PBEsol on HSE06 geometries predicts that Si on Zr's site next to Si on Zr's site in monoclinic ZrO2 (P21/c) (charge -1, spin 1/2, about C1 symmetry, nucleus: Zr with 7 O at 2.03 to 2.31 Å, 5.79 Å from the atom with the most spin) (remark: hardly checked against measurements for such a metal; this charge is never the stable one; much of the isotropic part may be the PAW potential's error; the isotropic part is numerically unsure by about 3 MHz; the orbital term is left out, and may be large; the isotropic part lacks core polarization) has an isotropic ⁹¹Zr hyperfine coupling a of -8.63 MHz.